Relaxed structures from a DFT study of interstitial Ga near the interface of amorphous Al2O3 on amorphous InGa3Zn2O8

They can include metastable forms and reference structures, such as a clean host or a free molecule. Learned potentials proposed many of the starting structures, and made any amorphous part.

A periodic cell (Al104Ga61In20O316Zn40, charge +3), relaxed in HSE06:
541
Lattice="11 11 0 -11 11 0 0 0 25.3497" pbc="T T T"
Ga -2.62 14.863 0.12
O -3.137 9.368 0.213
O 7.818 9.36 0.234
O 0.287 9.879 0.242
Ga -2.676 3.935 0.273
O 0.286 20.936 0.294
In 2.526 3.907 0.427
In 2.559 14.926 0.364
Zn 7.258 11.244 0.511
O -5.398 7.236 0.692
O 5.611 7.175 0.655
Zn -3.445 11.326 0.652
Zn -7.401 11.706 0.693
Zn 3.582 11.693 0.669
Ga -1.405 9.071 0.888
Ga 5.548 16.281 0.92
Ga -1.427 20.123 0.922
Ga 3.482 7.333 0.97
Ga -5.439 16.231 0.955
O -2.041 16.439 0.99
Ga 3.443 18.367 0.972
O -2.034 5.498 1.105
O 3.704 5.462 1.146
O 3.698 16.493 1.093
In 0.002 6.197 1.235
O 1.546 7.715 1.162
O -5.17 14.215 1.207
O 5.816 14.188 1.184
In -0.03 17.19 1.163
O 1.514 18.722 1.156
O -1.868 13.743 1.394
O -2.014 2.874 1.63
O 2.978 13.329 1.65
Zn 0.089 13.874 1.558
Zn -0.071 2.908 1.69
O 3.33 10.108 1.724
O 0.431 11.972 1.68
O -7.971 13.337 1.71
O 0.37 1.034 1.758
Zn 1.482 9.689 1.839
O -7.694 10.142 1.759
Zn -9.53 9.685 1.879
O -1.974 10.534 2.096
O 9.027 10.494 2.183
O 6.291 11.347 2.201
O -4.643 11.418 2.186
O -1.099 7.792 2.312
O 0.766 15.512 2.311
O -1.101 18.774 2.285
O 0.779 4.499 2.35
Ga -4.901 13.146 2.636
Ga 6.092 13.099 2.598
Zn -2.698 17.407 2.562
O -4.982 5.539 2.747
Zn -2.677 6.408 2.744
O -7.061 7.834 2.752
O 3.982 7.811 2.757
O -4.983 16.534 2.807
Ga -0.641 11.367 3.044
O -3.724 8.001 3.076
O 7.298 7.968 3.111
Ga 10.327 11.378 3.13
Zn -2.069 14.5 3.072
Zn -2.3 3.67 3.315
Ga -5.369 7.314 3.287
Ga 5.653 7.312 3.386
Ga 3.903 9.886 3.434
In -3.669 10.006 3.394
In 7.344 9.997 3.438
Ga 2.868 13.031 3.435
Ga -7.124 9.909 3.469
Ga -8.138 13.043 3.484
O 0.42 9.835 3.558
O 0.43 20.845 3.582
O 4.686 13.567 3.834
O 0.996 6.74 3.89
Ga -0.247 8.083 3.934
O -3.607 13.529 3.913
O -6.28 13.567 3.907
Zn -6.221 15.595 3.894
Zn 4.806 15.593 3.858
O -2.011 16.162 3.933
O 1.017 17.781 3.936
Ga -0.267 19.093 3.909
O 7.294 13.44 3.963
Ga 1.288 15.88 4.038
Ga 1.295 4.84 4.089
O 2.922 11.368 4.115
O -8.087 11.392 4.168
O -0.942 12.811 4.189
O -0.959 1.82 4.301
O -2.262 5.258 4.294
Zn 2.844 7.15 4.283
O -5.521 9.817 4.347
O 5.469 9.71 4.369
Zn 2.869 18.188 4.355
O 1.774 13.967 4.54
O 1.8 2.988 4.606
O 3.149 5.23 4.711
O 3.146 16.221 4.652
O -2.367 10.663 4.911
O 2.994 8.926 5.01
O 8.614 10.659 4.989
O -5.82 7.272 5.126
O -7.952 8.973 5.064
Zn -9.367 10.343 5.114
Zn 1.638 10.343 5.078
O 5.188 7.216 5.217
Ga -2.643 12.49 5.151
Ga 8.352 12.506 5.22
Ga 5.556 13.495 5.522
O -0.902 8.023 5.624
Ga -5.484 13.473 5.615
O 5.962 15.305 5.572
O -0.897 19.082 5.602
Zn -0.089 13.839 5.729
O -4.978 15.291 5.651
In -2.946 15.737 5.657
O 0.562 4.731 5.84
O 0.579 15.718 5.793
Zn -0.247 2.92 5.872
Ga -6.234 8.948 5.95
Ga 4.629 8.865 5.968
O 6.688 12.193 6.132
In -3.143 5.002 6.197
O -4.253 12.26 6.205
O -2.1 13.846 6.377
Zn 4.895 16.885 6.369
O -2.195 2.868 6.496
Zn 4.915 5.825 6.456
In 2.528 14.925 6.46
Zn -0.161 17.398 6.487
In 2.466 3.924 6.552
Zn -0.216 6.35 6.622
In -1.92 9.52 6.621
In 9.133 9.561 6.723
O 0.634 10.33 6.674
O 4.125 13.502 6.713
O 0.63 21.342 6.711
O -6.886 13.556 6.801
O -6.307 10.547 6.987
O 4.572 10.465 6.973
O -1.909 16.792 7.021
O -3.912 9.141 7.152
O 7.106 9.198 7.322
Ga 6.336 10.855 7.364
O 1.116 13.506 7.4
O 1.011 2.535 7.497
O -1.799 5.768 7.473
Ga -4.53 10.86 7.531
O 1.394 18.081 7.482
O -4.644 6.027 7.642
O 1.285 7.122 7.608
Zn 1.57 11.616 7.744
O 3.704 16.131 7.72
Ga 0.943 19.792 7.749
O 3.649 5.15 7.797
O -6.683 8.137 7.767
O 4.179 8.116 7.811
Ga 0.861 8.839 7.807
Zn -9.473 11.654 7.784
O -4.8 17.075 7.902
O -2.332 11.258 8.029
O 8.93 11.261 8.117
In -2.917 13.329 8.33
Ga 4.483 12.979 8.424
O -0.811 19.71 8.398
O -0.914 9.012 8.489
Ga -6.503 12.992 8.498
In 8.092 13.251 8.471
Zn -2.991 16.785 8.48
Ga -7.049 9.873 8.608
Zn 3.025 17.81 8.587
Zn 2.873 6.785 8.737
Ga 3.854 9.872 8.658
O 6.158 12.209 8.685
In -4.748 7.836 8.754
O -4.784 12.335 8.772
In 6.05 7.97 8.882
O -8.876 9.579 8.882
O -7.782 11.788 8.892
O 3.202 11.776 8.873
Ga 5.474 15.857 8.937
O 2.046 9.563 8.974
O -3.867 3.998 9.065
Ga 0.447 13.693 9.14
O -1.245 14.271 9.14
Ga -5.699 15.912 9.123
Ga 0.409 2.808 9.264
Zn -2.229 5.198 9.258
O -3.753 15.128 9.333
O -1.321 3.269 9.546
O -5.358 9.828 9.511
O 0.291 11.833 9.526
Ga -1.332 10.815 9.6
O 0.307 0.927 9.736
O 5.439 9.796 9.693
O 4.461 14.332 9.665
Ga 9.621 11.042 9.838
O -6.499 14.338 9.758
O -3.119 18.31 9.827
O -6.073 6.34 9.945
O -3.154 7.238 9.941
Ga -1.453 7.914 9.935
Ga -1.347 18.871 9.903
O 1.646 3.99 9.956
O 1.521 14.902 10.037
O 4.827 6.405 10.091
O -0.773 6.276 10.254
Zn -9.001 11.1 10.351
Zn 2.029 11.106 10.408
O -0.739 17.19 10.386
Zn -4.635 11.318 10.598
Zn 6.293 11.398 10.557
O -2.607 11.914 10.62
O 8.241 12.094 10.576
O 2.379 18.124 10.644
In -1.956 15.389 10.681
O 2.278 6.937 10.871
Ga 3.105 14.286 10.891
O -1.165 20.481 10.918
Ga 3.085 3.365 10.966
O -1.225 9.447 10.953
In 1.121 16.618 11.146
In 0.747 5.447 11.294
O 3.045 9.837 11.432
O -7.935 9.886 11.358
O 2.383 12.742 11.539
O -8.531 12.745 11.606
In -1.857 2.721 11.683
Ga 4.365 17.536 11.703
Zn -3.542 17.835 11.704
Zn -3.236 6.467 11.819
Ga 4.099 6.514 11.824
O -0.886 14.146 12.038
O 3.396 15.776 11.998
Ga 2.215 19.459 12.018
O -0.049 3.632 12.124
O -2.814 4.595 12.145
Ga 2.143 8.431 12.086
O -5.597 12.031 12.127
O 5.317 12.106 12.055
Ga -1.643 12.454 12.087
O 3.623 4.672 12.158
O -2.959 16.107 12.237
O -5.005 7.106 12.396
O 5.751 7.256 12.411
O -0.286 11.321 12.546
Zn -7.302 11.236 12.594
O -0.767 1.09 12.777
Ga 1.032 1.474 12.838
Zn 4.155 10.679 12.844
Ga -1.22 20.194 12.774
O 8.202 8.239 12.901
Ga -1.101 9.304 12.877
Ga 1.355 12.12 12.947
O 0.505 19.18 12.862
O -2.554 8.053 12.984
O 3.428 18.513 13.045
O 0.566 8.374 13.089
O 0.406 16.38 13.098
O 3.331 7.571 13.232
O 0.73 5.678 13.381
Ga 6.126 12.967 13.417
O -9.09 10.96 13.529
Ga -4.627 12.659 13.532
Ga -4.306 8.352 13.631
Ga 6.47 8.415 13.646
O -2.743 12.437 13.592
O 7.984 13.197 13.603
Al -0.224 14.803 13.619
O 5.955 14.777 13.608
O 2.371 10.875 13.748
O -4.744 14.511 13.657
Zn 4.113 15.291 13.722
Al -3.201 4.179 13.82
Zn -6.623 15.152 13.829
Al -3.239 15.433 13.812
Al 0.154 4.095 13.912
O 5.98 10.168 13.855
O -4.556 10.135 13.965
O 0.979 13.571 13.96
O 1.31 2.742 14.06
Al 0.523 17.845 14.102
Al 0.743 7.095 14.373
O 9.689 10.088 14.363
Ga 9.339 12.015 14.546
O -1.501 4.101 14.617
O -1.333 10.005 14.623
O -1.708 14.901 14.576
O -3.552 5.647 14.824
Al -7.384 7.485 14.895
O -3.593 16.785 14.856
Ga -1.7 11.755 15.048
O 4.146 16.735 15.041
O 4.242 5.752 15.056
Al 3.71 7.548 15.055
O 5.387 12.497 15.12
O 1.923 17.68 15.098
O -0.818 18.24 15.142
O -5.229 7.646 15.164
O -7.69 9.277 15.157
Al -9.029 10.45 15.21
O -5.437 12.416 15.238
O 5.796 7.715 15.257
O -0.665 7.249 15.389
O 3.522 9.269 15.431
Al 2.201 10.415 15.448
Al 6.231 10.957 15.43
O 3.146 14.454 15.388
O 3.373 3.446 15.462
O 2.079 6.805 15.453
Al -4.649 10.837 15.547
Al -5.179 5.844 15.663
Al -1.031 19.99 15.749
O -0.543 1.927 15.846
Al 1.396 2.486 15.828
O 0.845 4.28 15.838
Al 5.838 5.917 15.803
Al -2.234 6.475 15.75
O 7.915 11.419 15.833
Al 1.33 13.507 15.785
O 0.653 15.227 15.83
Al 2.371 16.085 15.81
Al 2.548 5.085 15.856
Al -2.333 17.567 15.88
O -0.55 12.873 16.006
Al -1.015 8.923 16.062
O 0.715 9.616 16.102
O -8.749 11.957 16.054
O 2.236 12.043 16.092
O 0.606 20.633 16.078
O -2.714 8.174 16.183
O -3.059 11.273 16.209
Al 4.654 13.789 16.173
O -2.649 19.336 16.187
Al -6.205 13.741 16.264
Al -1.263 3.561 16.39
Al -1.202 14.583 16.411
O 5.752 15.162 16.478
O -5.178 15.206 16.562
O -5.345 9.738 16.673
O 5.754 9.855 16.693
Al -4.376 8.204 16.821
Al 6.701 8.339 16.836
Al -7.004 9.285 16.831
O -7.093 7.558 16.941
O 8.066 13.885 16.948
O -2.002 16.17 16.929
O -2.034 5.181 16.968
O -2.918 13.843 17.034
O -4.349 6.363 17.244
O 4.108 7.537 17.162
Al 4.163 9.292 17.217
O -4.157 17.462 17.229
Al -3.721 4.432 17.38
Al -3.64 15.401 17.426
Al 7.965 12.211 17.459
O 2.516 16.26 17.545
O 2.62 5.209 17.616
O -8.178 10.184 17.641
O 2.825 10.278 17.611
Al -3.084 12.235 17.697
O -6.698 12.952 17.717
O 4.301 13.021 17.683
O 1.55 2.563 17.761
Al 1.13 9.627 17.847
O 1.52 13.604 17.798
Al 1.08 20.6 17.845
Al -8.328 12.01 17.933
Al 2.67 12.112 17.939
O -0.775 9.116 18.133
Al 2.824 17.9 18.148
O -0.653 3.479 18.182
Al 2.821 6.879 18.156
O -0.678 14.499 18.246
O 1.439 7.96 18.292
O 1.42 18.925 18.256
O -0.709 20.124 18.327
Al 1.221 4.313 18.355
O 6.567 11.659 18.363
O 9.408 11.834 18.418
Al 1.21 15.332 18.401
Al -0.053 1.818 18.546
O -4.509 11.59 18.452
O 0.177 5.732 18.57
O -4.11 8.501 18.558
O 6.953 8.557 18.569
O -10.08 11.239 18.601
O 0.876 11.235 18.612
O -1.616 11.865 18.58
Al -0.066 12.837 18.585
O 0.169 16.736 18.669
Al -1.49 5.057 18.938
Al -3.707 6.799 18.994
Al -0.212 7.418 18.993
Al -1.476 16.058 19.03
Al -3.68 17.848 19.012
Al -0.209 18.457 19.048
O -3.46 4.76 19.108
O -1.957 6.849 19.112
O -3.438 15.774 19.133
O -1.948 17.844 19.142
Al 5.179 12.57 19.21
Al -5.891 12.51 19.274
O 4.644 9.354 19.369
Al -1.476 10.276 19.372
Al 9.531 10.332 19.392
Al 6.416 10.02 19.532
O -6.328 9.339 19.573
Al -4.613 9.972 19.558
O -7.626 11.906 19.706
O 3.379 11.974 19.661
O 3.532 17.742 19.733
O 3.473 6.762 19.773
O 1.92 4.252 20.086
O 5.984 6.427 20.099
O -5.009 13.872 20.148
O 1.99 15.246 20.069
O 0.51 1.933 20.249
O -4.987 6.407 20.16
O 6.038 13.843 20.204
O -2.958 10.174 20.252
O 8.039 10.286 20.256
O 0.523 12.924 20.286
Al 4.893 7.833 20.486
Al -9.947 11.19 20.492
Al 1.043 11.171 20.488
Al -4.832 15.672 20.535
Al -6.075 7.817 20.558
O -8.895 9.734 20.609
O 2.153 9.75 20.568
Al 3.835 10.497 20.62
O 5.627 11.4 20.591
Al 6.202 15.644 20.557
O -1.138 4.715 20.663
O 0.235 7.464 20.707
Al -7.207 10.422 20.707
O -5.326 11.421 20.704
O -1.151 15.687 20.738
Al 2.993 5.475 20.847
O -0.48 10.3 20.787
Al 3.024 16.495 20.846
O 0.218 18.49 20.759
O -0.51 21.416 20.831
O 6.28 8.806 21.23
Al 1.422 14.036 21.241
Al 1.373 3.022 21.259
O 4.422 4.579 21.392
O -4.69 8.733 21.374
O 4.438 15.576 21.41
Al 1.788 8.151 21.511
Al 6.668 12.676 21.547
Al -4.396 12.767 21.487
Al 0.125 5.797 21.555
Al 0.133 16.812 21.604
Al 1.755 19.169 21.559
O -7.336 8.233 21.84
O 3.679 8.228 21.808
Al -3.304 9.6 21.891
Al 7.663 9.662 21.869
O -2.712 13.314 21.916
O 1.903 17.29 21.935
O -3.743 4.876 22.047
O 1.876 6.257 21.954
O 8.342 13.377 21.964
O -3.765 15.855 22.017
Al -2.067 4.223 22.099
Al -2.125 15.12 22.1
O 1.055 11.398 22.286
O -9.921 11.468 22.287
O 2.768 13.418 22.253
O -8.247 13.468 22.273
O 0.482 3.986 22.399
O 0.596 15.044 22.377
O -7.062 10.912 22.52
O 3.941 10.906 22.467
Al -0.306 10.156 22.591
Al 4.218 14.341 22.647
Al -0.322 21.257 22.619
O -1.833 9.026 22.707
O 7.045 11.133 22.74
Al -6.798 14.385 22.677
O -1.874 20.115 22.728
O -1.153 5.946 22.824
O -3.817 11.115 22.846
O -5.326 13.426 22.853
O 5.691 13.408 22.861
O -1.092 17.04 22.856
O 0.897 8.816 23.022
Al 2.536 11.803 23.029
Al -8.452 11.847 23.066
O 0.865 19.888 23.053
O 5.087 6.413 23.34
Al -4.373 5.789 23.424
O -5.93 6.441 23.399
Al 4.268 7.909 23.417
Al -6.734 7.953 23.449
Al -2.467 12.39 23.436
Al -4.356 16.766 23.42
Al -1.676 7.445 23.54
Al -5.563 10.846 23.502
Al 5.41 10.813 23.462
Al -1.669 18.513 23.528
Al 8.771 12.77 23.582
O -1.659 14.659 23.835
O -1.671 3.606 23.944
O -0.997 11.461 23.865
O 10.059 11.582 23.925
O -3.363 7.137 23.989
O 5.487 9.124 24.014
Al 0.096 14.972 24.015
O -3.361 18.139 23.954
Al 0.099 4 24.076
O -5.51 9.16 24.052
O -6.893 14.492 24.436
O 4.124 14.462 24.41
O 2.98 8.019 24.609
O -8.039 8.086 24.624
O 2.175 11.514 24.686
O -8.841 11.596 24.725
O -4.297 4.634 24.827
Al 1.145 8.377 24.758
O -3.437 12.939 24.825
Al -5.246 13.6 24.768
Al 5.766 13.579 24.754
O -4.309 15.583 24.793
Al 1.119 19.447 24.78
O 5.232 11.802 24.932
O -5.817 11.864 24.921
O 7.567 12.958 24.87
O 0.98 5.188 25.003
O -0.653 7.692 24.97
Al -4.355 8.219 25.021
Al 6.639 8.188 24.998
O 0.618 13.578 24.976
O 0.973 16.137 24.988
O -0.681 18.768 24.986
O 0.596 2.649 25.103
Al 0.455 11.735 25.169
Al 0.461 0.79 25.259
